r²SCAN predicts that NaZn2Po2 (C2/m) (without spin polarization) has a D_calc of 5.67 g/cc and a cohesive energy of the solid of 2.04 eV/atom.